Computed values

Q: What does HISS give for V_O + S near the interface of a-Al2O3 on bixbyite In2O3(001) (0.1 Å into the amorphous Al2O3 from interface 1) (remark: one site in one model; shallow levels aren't counted)?
A: The stable charge state with the Fermi level at the valence band maximum of bixbyite In2O3 is 2 e and the stable defect charge at EF − E_VBM = Eg in bixbyite In2O3 is 0.00 e.